Relaxed structures from a DFT study of one H2 molecule in silicon-rich hydrogenated amorphous silicon nitride (SiN:H) with 13% H (modelled as Si52N56H16)

They can include metastable forms, forms that only their symmetry keeps from distorting, and reference structures, such as a clean host or a free molecule. Many lattices were held, and may come from another functional. Learned potentials proposed many of the starting structures, and made any amorphous part.

A cell of the film with one added H2 (18 H, 56 N and 52 Si atoms), relaxed in r2SCAN+rVV10:
126
Lattice="10.9977 -0.0205 -0.093 -0.0211 11.4647 -0.0557 -0.0921 -0.0551 11.6884" pbc="T T T"
N 9.824 7.188 -0.097
N 7.2 10.764 -0.037
Si 2.009 4.709 0.111
N 1.169 1.129 0.276
Si 5.147 3.737 0.318
N 2.97 8.424 0.263
Si 8.829 11.138 0.362
Si 5.829 11.383 0.818
N 8.829 1.363 0.914
Si 7.414 5.649 0.902
Si 7.761 2.759 0.988
Si 8.788 8.191 0.961
Si 4.548 8.561 0.954
H 4.413 2.71 1.098
N 8.64 4.288 1.067
Si 1.526 8.299 1.229
N 0.937 9.945 1.206
N 5.746 5.121 1.29
N 3.015 4.783 1.637
N 9.27 9.804 1.572
N 4.874 10.149 1.617
Si 1.072 1.547 1.949
N 7.984 6.963 1.987
N 0.744 3.297 2.091
Si 10.131 4.113 2.14
Si 4.428 5.754 2.2
N 4.307 7.498 2.333
Si 10.748 10.25 2.34
N 10.844 0.505 2.538
N 6.868 2.61 2.53
Si 9.391 1.33 2.563
Si 6.6 0.93 2.868
Si 2.177 3.918 2.928
N 10.258 5.672 2.862
N 1.583 7.737 2.853
Si 4.247 10.906 3.071
N 9.478 2.928 3.19
N 8.205 0.464 3.396
Si 8.664 6.237 3.42
Si 2.695 1.119 3.579
Si 3.152 8.081 3.573
Si 0.671 6.447 3.69
H -0.041 9.609 3.728
Si 7.896 3.28 3.785
N 7.533 4.95 3.906
N 4.581 5.409 3.876
N 3.043 2.788 4.035
N 1.771 5.173 3.971
N 3.524 9.664 4.023
N 5.497 0.318 4.082
H 6.687 8.264 4.499
Si 6.012 5.107 4.782
Si 3.158 5.654 4.828
N 8.956 7.15 4.885
N 2.269 0.323 5.123
Si 8.432 0.754 5.061
N 2.959 7.296 5.109
N 7.898 2.402 5.284
H 9.844 0.602 5.432
N 5.516 3.601 5.504
Si 3.802 3.197 5.61
Si 10.524 6.568 5.587
Si 7.409 7.571 5.595
Si 3.066 10.327 5.564
N 7.421 11.006 5.698
Si 5.826 0.065 5.796
H 9.494 9.595 5.756
H 10.201 5.166 5.99
H -0.059 10.649 6.035
N 6.439 6.222 6.059
H 0.661 2.15 6.175
N 3.234 4.725 6.201
Si 6.719 2.841 6.444
Si 1.804 1.276 6.513
N 4.534 10.605 6.45
Si 2.211 7.663 6.617
N 2.066 9.362 6.615
Si 8.414 10.032 6.631
N 6.063 1.376 6.928
N 3.243 2.162 6.906
N 0.565 7.163 6.984
N 7.605 8.557 6.984
Si 0.643 10.22 7.229
N 7.067 3.983 7.706
Si 3.909 5.315 7.661
Si 6.231 5.538 7.666
N 1.423 0.203 7.836
N 3.243 6.925 7.8
N 8.858 11.03 7.986
H 8.213 0.317 8.207
H 7.935 3.929 8.235
Si 4.574 10.493 8.228
N 10.672 9.3 8.312
Si 6.898 8.323 8.502
Si 5.609 1.122 8.573
Si 3.66 2.449 8.603
Si 0.002 7.624 8.581
H 9.761 6.826 8.716
N 5.23 8.904 8.67
N 3.482 4.132 8.869
N 6.805 6.649 8.939
Si 3.983 7.748 9.119
Si 2.484 11.405 9.12
Si 9.395 10.05 9.286
H 6.8 1.266 9.454
H 9.59 4.448 9.53
N 7.952 9.058 9.657
N 2.682 1.595 9.752
H 0.242 2.581 9.969
N 0.996 7.5 10.007
N 4.486 6.352 10.133
H 9.196 4.45 10.167
Si 2.303 8.663 10.34
N 1.761 10.335 10.268
Si 3.72 4.835 10.43
H 6.719 2.798 10.479
Si 6.13 6.587 10.633
H 9.205 7.012 10.722
Si 1.461 2.34 10.8
N 9.941 10.778 10.78
Si 7.205 9.052 11.24
N 6.502 2.89 11.465
Si 0.418 6.755 11.521
N 5.744 8.165 11.469
Si 0.645 10.893 11.462
H 4.892 0.569 11.581

A cell of the film with one added H2 (18 H, 56 N and 52 Si atoms), relaxed in r2SCAN+rVV10:
126
Lattice="10.9977 -0.0205 -0.093 -0.0211 11.4647 -0.0557 -0.0921 -0.0551 11.6884" pbc="T T T"
N 9.825 7.196 -0.092
N 7.199 10.77 -0.029
Si 2.01 4.711 0.114
N 1.177 1.125 0.294
Si 5.15 3.741 0.326
N 2.971 8.429 0.268
Si 8.829 11.142 0.37
Si 5.828 11.388 0.826
N 8.831 1.366 0.923
Si 7.416 5.652 0.905
Si 7.763 2.763 0.993
Si 8.788 8.196 0.966
Si 4.548 8.567 0.961
H 4.417 2.715 1.109
N 8.641 4.292 1.069
Si 1.527 8.301 1.234
N 0.935 9.945 1.215
N 5.747 5.126 1.297
N 3.014 4.787 1.643
N 9.268 9.808 1.579
N 4.875 10.154 1.625
Si 1.071 1.548 1.963
N 7.983 6.967 1.99
N 0.745 3.299 2.099
Si 10.131 4.117 2.144
Si 4.428 5.758 2.205
N 4.307 7.503 2.339
Si 10.746 10.251 2.349
N 6.868 2.615 2.535
N 10.843 0.506 2.551
Si 9.391 1.333 2.572
Si 6.599 0.936 2.876
Si 2.176 3.922 2.935
N 10.257 5.677 2.865
N 1.585 7.74 2.857
Si 4.247 10.911 3.079
N 9.478 2.933 3.196
N 8.204 0.469 3.406
Si 8.662 6.243 3.423
Si 2.695 1.123 3.589
Si 3.154 8.085 3.579
Si 0.671 6.453 3.693
H -0.043 9.607 3.735
Si 7.896 3.286 3.791
N 7.532 4.956 3.912
N 4.58 5.413 3.882
N 3.043 2.793 4.043
N 1.769 5.178 3.978
N 3.525 9.668 4.031
N 5.496 0.325 4.091
H 6.682 8.278 4.504
Si 6.011 5.115 4.789
Si 3.156 5.658 4.834
N 8.953 7.164 4.884
N 2.269 0.326 5.131
Si 8.431 0.761 5.069
N 2.96 7.301 5.116
N 7.896 2.409 5.29
H 9.842 0.61 5.443
N 5.514 3.61 5.517
Si 3.8 3.202 5.619
Si 10.521 6.583 5.584
Si 7.407 7.583 5.597
Si 3.067 10.331 5.572
N 7.418 11.017 5.71
Si 5.823 0.076 5.806
H 9.487 9.604 5.758
H 10.198 5.179 5.978
H -0.059 10.64 6.035
N 6.439 6.233 6.062
H 0.657 2.153 6.175
N 3.231 4.731 6.21
Si 1.798 1.28 6.519
Si 6.72 2.85 6.453
N 4.532 10.614 6.459
Si 2.212 7.667 6.622
N 2.068 9.366 6.624
Si 8.412 10.04 6.639
N 6.059 1.388 6.939
N 3.236 2.167 6.913
N 0.563 7.17 6.984
N 7.604 8.565 6.989
Si 0.64 10.219 7.233
N 7.081 3.996 7.711
Si 3.916 5.319 7.667
Si 6.237 5.548 7.67
N 1.413 0.206 7.84
N 3.242 6.927 7.808
N 8.862 11.036 7.994
H 0.612 4.615 8.066
H 8.219 0.325 8.216
H 7.977 3.961 8.194
Si 4.57 10.5 8.236
N 10.668 9.298 8.317
Si 6.896 8.332 8.507
Si 5.605 1.126 8.585
Si 3.653 2.452 8.611
H 0.212 4.27 8.595
Si 0.001 7.622 8.586
H 9.765 6.815 8.726
N 5.226 8.91 8.675
N 3.503 4.135 8.876
N 6.806 6.657 8.944
Si 3.982 7.753 9.126
Si 2.474 11.411 9.125
Si 9.395 10.054 9.293
H 6.794 1.27 9.466
N 7.949 9.066 9.662
N 2.66 1.607 9.754
H 0.195 2.56 10.032
N 0.997 7.504 10.012
N 4.486 6.358 10.139
Si 2.302 8.668 10.345
N 1.758 10.339 10.274
Si 3.726 4.837 10.436
H 6.737 2.849 10.486
Si 6.13 6.594 10.639
H 9.202 7.015 10.73
Si 1.448 2.341 10.819
N 9.941 10.781 10.788
Si 7.205 9.059 11.246
N 6.501 2.888 11.471
Si 0.418 6.758 11.524
N 5.744 8.172 11.475
Si 0.645 10.894 11.472
H 4.889 0.573 11.589

A cell of the film with one added H2 (18 H, 56 N and 52 Si atoms), relaxed in r2SCAN+rVV10:
126
Lattice="10.9977 -0.0205 -0.093 -0.0211 11.4647 -0.0557 -0.0921 -0.0551 11.6884" pbc="T T T"
N 9.825 7.194 -0.096
N 7.198 10.765 -0.037
Si 2.013 4.709 0.115
N 1.167 1.129 0.28
Si 5.149 3.738 0.317
N 2.969 8.429 0.263
Si 8.827 11.139 0.363
Si 5.828 11.383 0.82
N 8.829 1.363 0.917
Si 7.415 5.649 0.9
Si 7.762 2.76 0.986
Si 8.787 8.193 0.962
Si 4.547 8.562 0.955
H 4.415 2.711 1.097
N 8.641 4.289 1.064
Si 1.525 8.3 1.229
N 0.934 9.946 1.207
N 5.746 5.122 1.291
N 3.016 4.782 1.641
N 9.267 9.806 1.574
N 4.875 10.149 1.619
Si 1.07 1.547 1.953
N 7.983 6.964 1.986
N 0.743 3.296 2.094
Si 10.13 4.114 2.139
Si 4.429 5.754 2.2
N 4.306 7.498 2.333
Si 10.746 10.25 2.342
N 10.843 0.505 2.544
N 6.866 2.61 2.528
Si 9.391 1.331 2.566
Si 6.6 0.931 2.87
Si 2.175 3.917 2.93
N 10.256 5.673 2.861
N 1.582 7.737 2.853
Si 4.248 10.905 3.073
N 9.476 2.93 3.19
N 8.205 0.467 3.402
Si 8.662 6.238 3.419
Si 2.695 1.117 3.579
Si 3.152 8.08 3.573
Si 0.669 6.448 3.689
H -0.043 9.607 3.728
Si 7.893 3.282 3.784
N 7.53 4.952 3.906
N 4.579 5.409 3.877
N 3.042 2.787 4.036
N 1.769 5.174 3.972
N 3.526 9.663 4.024
N 5.496 0.32 4.085
H 6.686 8.267 4.498
Si 6.009 5.109 4.784
Si 3.155 5.654 4.828
N 8.954 7.15 4.885
N 2.272 0.319 5.122
Si 8.43 0.759 5.066
N 2.957 7.296 5.11
N 7.893 2.408 5.285
H 9.841 0.612 5.443
N 5.512 3.603 5.507
Si 3.798 3.198 5.612
Si 10.523 6.568 5.585
Si 7.407 7.572 5.594
Si 3.067 10.324 5.565
N 7.418 11.013 5.704
Si 5.823 0.07 5.799
H 9.485 9.594 5.75
H 10.2 5.164 5.984
H -0.063 10.638 6.03
H 0.669 2.147 6.146
N 6.436 6.224 6.058
N 3.231 4.727 6.203
Si 6.715 2.846 6.448
Si 1.802 1.274 6.507
N 4.532 10.608 6.453
Si 2.209 7.663 6.617
N 2.065 9.362 6.616
Si 8.411 10.032 6.63
N 6.059 1.381 6.933
N 3.238 2.162 6.907
N 0.564 7.16 6.984
N 7.601 8.558 6.984
Si 0.638 10.216 7.227
H 9.725 2.75 7.454
N 7.064 3.99 7.71
Si 3.906 5.316 7.662
Si 6.226 5.542 7.666
N 1.411 0.204 7.832
N 3.24 6.926 7.801
N 8.86 11.024 7.986
H 9.828 2.491 8.148
H 8.226 0.322 8.202
H 7.953 3.945 8.203
Si 4.569 10.497 8.23
N 10.668 9.292 8.312
Si 6.894 8.326 8.502
Si 5.605 1.124 8.578
Si 3.652 2.451 8.604
Si 0.003 7.617 8.583
H 9.771 6.802 8.725
N 5.226 8.908 8.671
N 3.481 4.134 8.87
N 6.802 6.652 8.938
Si 3.981 7.751 9.12
Si 2.474 11.408 9.118
Si 9.393 10.046 9.287
H 6.795 1.265 9.46
N 2.665 1.601 9.749
N 7.949 9.057 9.658
H 0.228 2.613 10.006
N 0.997 7.501 10.009
N 4.484 6.355 10.133
Si 2.302 8.666 10.341
N 1.756 10.337 10.267
Si 3.721 4.837 10.431
H 6.737 2.842 10.479
Si 6.128 6.589 10.633
H 9.201 7.011 10.727
Si 1.46 2.347 10.812
N 9.939 10.778 10.78
Si 7.204 9.053 11.241
N 6.5 2.885 11.463
Si 0.418 6.755 11.522
N 5.742 8.167 11.47
Si 0.643 10.894 11.463
H 4.889 0.569 11.585

A cell of the film with one added H2 (18 H, 56 N and 52 Si atoms), relaxed in r2SCAN+rVV10:
126
Lattice="10.9977 -0.0205 -0.093 -0.0211 11.4647 -0.0557 -0.0921 -0.0551 11.6884" pbc="T T T"
N 9.812 7.19 -0.07
N 7.186 10.762 -0.01
Si 2.002 4.705 0.141
N 1.156 1.125 0.306
Si 5.138 3.735 0.344
N 2.958 8.425 0.29
Si 8.816 11.136 0.389
Si 5.816 11.38 0.846
N 8.818 1.359 0.943
Si 7.404 5.646 0.926
Si 7.75 2.757 1.013
Si 8.775 8.189 0.988
Si 4.536 8.559 0.982
H 4.404 2.708 1.125
N 8.629 4.285 1.09
N 0.922 9.942 1.233
N 5.735 5.119 1.317
Si 1.513 8.296 1.256
N 9.255 9.803 1.6
N 4.864 10.145 1.646
N 3.005 4.779 1.667
Si 1.059 1.543 1.979
N 7.972 6.961 2.013
N 0.732 3.293 2.121
Si 10.118 4.11 2.166
Si 4.417 5.751 2.227
N 4.294 7.495 2.36
Si 10.733 10.246 2.368
N 10.831 0.501 2.57
Si 9.379 1.327 2.592
N 6.855 2.607 2.555
Si 6.588 0.927 2.896
N 10.245 5.669 2.888
N 1.571 7.734 2.88
Si 2.164 3.914 2.957
Si 4.236 10.902 3.099
N 9.464 2.927 3.217
N 8.193 0.463 3.428
Si 8.651 6.235 3.446
Si 2.684 1.114 3.606
Si 3.14 8.077 3.6
Si 0.658 6.444 3.716
H 10.942 9.582 3.661
Si 7.882 3.278 3.811
N 7.519 4.948 3.933
N 4.568 5.406 3.903
N 1.758 5.17 3.998
N 5.484 0.316 4.111
N 3.031 2.784 4.063
N 3.515 9.659 4.051
H 6.675 8.263 4.524
Si 5.998 5.106 4.81
Si 3.144 5.651 4.855
N 8.943 7.147 4.912
N 2.26 0.316 5.148
Si 8.418 0.755 5.092
N 2.946 7.293 5.137
N 7.883 2.404 5.312
H 9.829 0.607 5.469
N 5.501 3.599 5.533
Si 3.787 3.194 5.638
Si 10.511 6.564 5.613
Si 7.396 7.569 5.62
Si 3.056 10.321 5.592
N 7.406 11.009 5.73
Si 5.811 0.067 5.825
H 9.474 9.592 5.777
H 10.189 5.161 6.013
H 10.923 10.613 5.963
N 6.425 6.221 6.084
H 0.658 2.145 6.169
N 3.219 4.723 6.229
Si 1.79 1.271 6.533
Si 6.704 2.842 6.474
N 4.521 10.604 6.479
Si 2.198 7.659 6.644
N 2.054 9.359 6.643
Si 8.398 10.029 6.657
N 3.226 2.158 6.933
N 6.047 1.378 6.959
N 0.552 7.157 7.01
N 7.589 8.555 7.01
Si 0.626 10.212 7.253
H 9.727 2.731 7.47
N 7.054 3.986 7.736
Si 3.895 5.312 7.689
Si 6.216 5.538 7.693
N 3.229 6.922 7.828
N 1.399 0.201 7.859
N 8.847 11.021 8.013
H 8.213 0.32 8.23
H 9.849 2.517 8.176
H 7.946 3.943 8.224
N 10.656 9.288 8.338
Si 4.557 10.494 8.256
Si 6.882 8.323 8.529
Si 5.594 1.121 8.605
Si 3.641 2.447 8.63
Si -0.009 7.613 8.609
N 5.214 8.904 8.698
H 9.76 6.797 8.751
N 3.47 4.13 8.897
N 6.79 6.649 8.965
Si 3.969 7.747 9.146
Si 2.462 11.405 9.144
Si 9.381 10.043 9.313
H 6.785 1.264 9.485
N 7.937 9.053 9.685
N 2.654 1.597 9.775
H 0.217 2.61 10.034
N 0.985 7.498 10.036
N 4.473 6.351 10.159
N 1.744 10.333 10.293
Si 2.29 8.662 10.367
H 6.729 2.848 10.505
Si 3.71 4.833 10.457
Si 6.116 6.586 10.66
Si 1.449 2.344 10.839
H 9.191 7.013 10.751
N 9.927 10.775 10.806
Si 7.192 9.05 11.267
N 6.489 2.881 11.489
Si 0.406 6.751 11.549
N 5.731 8.163 11.496
Si 0.631 10.89 11.489
H 4.876 0.565 11.61

A cell of the film with one added H2 (18 H, 56 N and 52 Si atoms), relaxed in r2SCAN+rVV10:
126
Lattice="10.9977 -0.0205 -0.093 -0.0211 11.4647 -0.0557 -0.0921 -0.0551 11.6884" pbc="T T T"
N 9.83 7.173 -0.055
N 7.215 10.725 -0.015
Si 1.99 4.695 0.135
N 1.02 1.16 0.257
Si 5.141 3.72 0.337
N 2.972 8.46 0.29
H 3.235 0.397 0.41
Si 8.826 11.113 0.397
H 3.181 11.212 0.706
Si 7.404 5.626 0.928
Si 5.884 11.348 0.88
N 8.811 1.334 0.961
Si 7.753 2.74 1.023
Si 8.788 8.169 0.998
Si 4.556 8.544 0.986
H 4.407 2.685 1.11
N 8.632 4.269 1.099
N 0.921 9.956 1.22
N 5.733 5.101 1.317
Si 1.523 8.31 1.251
N 9.266 9.785 1.612
N 3.002 4.759 1.658
N 4.93 10.112 1.677
Si 1.043 1.543 1.946
N 7.971 6.943 2.015
N 0.726 3.29 2.117
Si 10.116 4.101 2.173
Si 4.414 5.73 2.223
N 4.291 7.474 2.354
Si 10.745 10.245 2.373
N 10.841 0.499 2.582
Si 9.385 1.316 2.608
N 6.862 2.587 2.567
Si 6.613 0.906 2.919
N 10.244 5.661 2.891
N 1.572 7.737 2.874
Si 2.16 3.901 2.95
Si 4.264 10.883 3.114
N 9.468 2.918 3.229
Si 8.648 6.22 3.45
N 8.214 0.449 3.457
Si 2.689 1.094 3.583
Si 3.144 8.064 3.598
Si 0.659 6.441 3.711
Si 7.885 3.265 3.822
H -0.028 9.602 3.756
N 7.517 4.934 3.937
N 4.566 5.387 3.899
N 1.758 5.164 3.987
N 5.494 0.31 4.126
N 3.022 2.767 4.055
N 3.528 9.642 4.056
H 6.672 8.242 4.52
Si 5.994 5.088 4.809
Si 3.142 5.636 4.85
N 8.941 7.132 4.916
N 2.254 0.302 5.132
Si 8.425 0.748 5.119
N 2.946 7.278 5.133
N 7.883 2.395 5.326
H 9.83 0.599 5.512
N 5.495 3.583 5.536
Si 3.779 3.178 5.633
Si 10.514 6.551 5.609
Si 7.391 7.551 5.62
Si 3.052 10.311 5.589
N 7.401 11.004 5.745
Si 5.808 0.06 5.84
H 9.459 9.575 5.774
H 10.917 10.576 5.945
H 10.198 5.144 6
N 6.418 6.204 6.084
H 0.639 2.133 6.168
N 3.212 4.708 6.224
Si 1.776 1.257 6.517
Si 6.698 2.83 6.482
N 4.512 10.599 6.484
Si 2.199 7.645 6.64
N 2.052 9.343 6.638
Si 8.389 10.011 6.66
N 3.212 2.143 6.928
N 6.039 1.37 6.974
N 0.555 7.14 7.009
N 7.576 8.539 7.009
Si 0.618 10.189 7.242
N 7.054 3.973 7.741
Si 3.888 5.296 7.684
Si 6.209 5.521 7.692
N 1.383 0.186 7.839
N 3.229 6.908 7.826
N 8.838 11.004 8.017
H 8.193 0.29 8.241
H 7.95 3.942 8.224
N 10.645 9.266 8.328
Si 4.543 10.482 8.261
Si 6.87 8.304 8.527
Si 5.574 1.11 8.616
Si 3.618 2.433 8.629
Si -0.005 7.595 8.609
N 5.206 8.893 8.7
H 9.769 6.772 8.757
N 3.457 4.117 8.893
N 6.777 6.631 8.963
Si 3.962 7.735 9.148
Si 2.434 11.396 9.131
Si 9.37 10.015 9.307
H 6.758 1.25 9.504
N 7.937 9.02 9.68
N 2.617 1.589 9.771
H 0.191 2.66 9.932
N 0.992 7.49 10.034
N 4.462 6.34 10.166
N 1.703 10.324 10.268
Si 2.287 8.668 10.363
H 6.74 2.825 10.509
Si 3.703 4.817 10.455
Si 6.111 6.565 10.659
Si 1.379 2.358 10.794
H 9.201 6.975 10.774
N 9.907 10.744 10.799
Si 7.211 9.017 11.267
N 6.503 2.886 11.492
N 5.743 8.141 11.497
Si 0.594 10.891 11.465
H 5.024 0.597 11.638
Si 0.424 6.748 11.551

A cell of the film with one added H2 (18 H, 56 N and 52 Si atoms), relaxed in r2SCAN+rVV10:
126
Lattice="10.9977 -0.0205 -0.093 -0.0211 11.4647 -0.0557 -0.0921 -0.0551 11.6884" pbc="T T T"
N 7.213 10.8 -0.107
Si 2.044 4.739 0.066
N 1.203 1.164 0.212
N 2.999 8.45 0.227
Si 5.174 3.772 0.279
Si 8.846 11.181 0.283
N 8.845 1.398 0.847
Si 5.849 11.412 0.767
Si 7.786 2.796 0.927
Si 7.452 5.684 0.859
Si 8.812 8.226 0.906
Si 4.575 8.588 0.916
N 8.671 4.321 1.008
H 4.453 2.739 1.061
N 0.963 9.976 1.124
N 5.781 5.158 1.248
Si 1.55 8.327 1.192
N 9.284 9.854 1.485
N 3.057 4.809 1.589
N 4.904 10.176 1.578
Si 1.106 1.582 1.887
N 8.026 6.998 1.948
N 0.783 3.328 2.037
Si 10.165 4.14 2.079
Si 4.463 5.785 2.159
Si 10.766 10.302 2.231
N 4.332 7.528 2.297
N 10.869 0.549 2.456
Si 9.413 1.363 2.494
N 6.896 2.641 2.473
Si 6.625 0.961 2.812
N 10.295 5.691 2.809
N 1.6 7.768 2.823
Si 2.221 3.936 2.876
Si 4.273 10.929 3.033
N 9.507 2.956 3.126
N 8.233 0.493 3.335
Si 8.707 6.26 3.378
Si 2.718 1.138 3.538
Si 3.175 8.106 3.538
H -0.015 9.673 3.591
Si 7.927 3.309 3.726
Si 0.704 6.447 3.656
N 4.618 5.44 3.835
N 7.567 4.978 3.855
N 1.818 5.187 3.921
N 5.523 0.353 4.033
N 3.081 2.805 3.989
N 3.555 9.687 3.993
H 6.762 8.284 4.446
Si 6.05 5.139 4.738
Si 3.194 5.678 4.787
N 9.013 7.147 4.859
Si 8.464 0.782 4.998
H 0.45 8.772 5.049
H 10.712 8.834 5.029
N 2.297 0.344 5.088
N 2.978 7.319 5.074
N 7.934 2.431 5.224
H 9.876 0.629 5.367
N 5.555 3.632 5.46
Si 3.101 10.35 5.537
Si 3.842 3.222 5.565
Si 10.581 6.532 5.569
Si 7.466 7.591 5.553
N 7.445 11.044 5.643
Si 5.853 0.106 5.747
H 9.505 9.679 5.708
H 10.227 5.143 5.987
N 6.481 6.252 6.015
H 0.697 2.175 6.145
H -0.033 10.731 6.051
N 3.275 4.751 6.16
Si 6.764 2.872 6.393
N 4.571 10.64 6.411
Si 1.843 1.303 6.479
Si 2.255 7.675 6.598
N 2.111 9.382 6.607
Si 8.427 10.079 6.591
N 6.101 1.413 6.881
N 3.285 2.187 6.862
N 7.646 8.588 6.938
N 0.626 7.125 6.976
Si 0.687 10.254 7.214
Si 3.959 5.336 7.619
Si 6.28 5.562 7.621
N 7.129 4.013 7.654
N 1.476 0.234 7.809
N 3.304 6.947 7.764
N 8.881 11.06 7.948
H 8.028 3.978 8.132
H 8.25 0.355 8.186
Si 4.625 10.525 8.189
N 10.7 9.309 8.263
Si 5.66 1.154 8.529
Si 0.045 7.63 8.545
Si 6.937 8.347 8.456
Si 3.708 2.477 8.559
N 5.273 8.933 8.629
H 9.805 6.83 8.693
N 3.53 4.158 8.827
N 6.845 6.674 8.895
Si 2.564 -0.027 9.14
Si 4.029 7.777 9.085
Si 9.426 10.069 9.234
H 6.854 1.306 9.403
N 7.988 9.078 9.613
N 2.732 1.63 9.713
H 0.288 2.641 9.909
N 1.034 7.531 9.974
N 4.528 6.377 10.093
N 1.803 10.362 10.212
Si 2.342 8.69 10.302
H 6.76 2.901 10.424
Si 3.755 4.865 10.387
Si 6.168 6.615 10.595
Si 1.503 2.38 10.746
H 9.239 7.052 10.67
N 9.972 10.822 10.712
Si 7.226 9.082 11.19
N 6.522 2.924 11.409
N 5.768 8.194 11.427
Si 0.678 10.929 11.39
H 4.9 0.596 11.54
Si 0.448 6.783 11.483
N 9.761 7.171 11.542

A cell of the film with one added H2 (18 H, 56 N and 52 Si atoms), relaxed in r2SCAN+rVV10:
126
Lattice="11.427 0.189 -0.0512 0.1882 11.3242 -0.0172 -0.0513 -0.0174 10.9623" pbc="T T T"
Si 4.64 7.602 0.08
N 8.733 6.057 0.187
Si 8.217 1.478 0.274
Si 3.3 2.586 0.268
N 8.814 8.895 0.319
Si 0.967 10.745 0.286
H 0.288 3.402 0.44
N 0.662 5.679 0.395
Si 5.485 0.416 0.785
Si 8.693 4.447 0.795
Si 2.351 5.756 0.802
N 6.595 1.733 1.043
N 11.353 9.655 0.975
N 3.782 1.018 1.138
N 3.168 4.14 1.191
Si 8.731 7.409 1.249
Si 8.381 10.232 1.366
N 6.615 10.298 1.416
Si 6.326 5.931 1.489
H 3.606 9.925 1.511
N 8.882 0.49 1.554
N 7.155 4.437 1.591
N 4.707 8.241 1.71
Si 2.773 11.113 1.653
Si 11.153 5.734 1.854
N 9.951 4.479 1.955
N 7.214 7.357 1.996
N 10.279 7.261 2.095
Si 6.25 8.802 2.242
Si 6.74 2.929 2.318
N 2.39 6.712 2.321
N 4.965 5.764 2.515
Si 10.705 8.901 2.47
Si 4.071 4.335 2.692
Si 3.991 7.145 2.815
N 9.083 9.525 2.804
N 8.279 2.605 3.233
N 5.264 3.161 3.24
Si 8.985 0.985 3.297
N 2.128 11.074 3.305
Si 1.468 5.718 3.428
Si 9.282 4.06 3.501
H 3.993 1.21 3.618
N 10.687 0.974 3.778
N 2.837 4.71 3.899
N 0.192 9.037 3.934
N 6.55 9.148 3.923
H 8.418 5.132 4.028
Si 0.61 10.735 4.094
Si 2.73 0.916 4.284
Si 8.204 9.644 4.268
N 1.66 2.254 4.403
N 4.203 7.662 4.425
N 10.653 3.899 4.519
N 8.296 11.377 4.577
Si 11.389 2.33 4.661
N 0.542 6.269 4.839
Si 5.438 2.844 4.976
H 4.163 6.826 5.021
H 5.925 1.459 5.108
Si 2.508 3.615 5.12
Si 5.324 8.841 5.06
Si 0.556 7.94 5.317
H 0.9 10.862 5.533
H 6.43 3.774 5.558
N 3.936 2.997 5.829
Si 11.36 5.04 5.752
N 3.082 0.439 5.898
H 7.84 5.754 5.965
Si 3.916 10.242 6.181
Si 8.042 0.331 6.331
N 1.435 4.17 6.308
Si 9.133 8.764 6.293
N 11.218 2.129 6.37
H 4.998 5.976 6.37
N 10.807 8.353 6.512
H 7.744 5.318 6.561
N 5.942 8.335 6.625
Si 2.403 8.65 6.651
H 8.373 7.638 6.846
Si 3.214 1.815 6.905
N 8.89 10.242 7.138
Si 9.727 1.837 7.186
N 6.562 0.124 7.333
Si 1.123 2.726 7.28
Si 4.993 7.038 7.419
N 3.312 7.477 7.699
Si 6.149 9.758 7.654
N 1.433 9.629 7.834
N 4.517 10.226 7.81
H 11.215 0.3 7.933
N 9.149 3.289 7.93
Si 11.521 8.762 8.035
Si 10.521 4.399 8.066
N 10.355 0.7 8.325
N 3.915 1.579 8.41
Si 9.447 10.787 8.702
N 0.475 3.245 8.807
H 3.642 4.771 8.798
N 4.596 4.418 8.883
N 0.855 7.223 8.918
H 6.795 9.269 8.888
Si 6.609 0.725 8.968
N 6.457 2.435 9.019
N 7.34 5.042 8.995
N 10.125 5.733 9.038
H 8.123 7.541 9.029
Si 7.867 3.417 9.1
Si 4.083 11.284 9.069
Si 5.738 5.67 9.229
N 10.409 9.464 9.165
Si 2.501 7.647 9.25
Si 4.748 2.781 9.369
Si 8.523 6.2 9.457
Si 2.193 9.924 9.474
N 8.12 0.359 9.788
H 10.904 1.016 9.854
N 5.347 0.11 10.028
Si 11.238 6.677 10.018
H 4.811 8.68 10.086
Si 0.857 2.493 10.432
N 3.099 6.774 10.62
N 0.114 0.943 10.727
N 8.637 3.063 10.685
Si 10.387 8.747 10.708
N 5.752 6.336 10.834
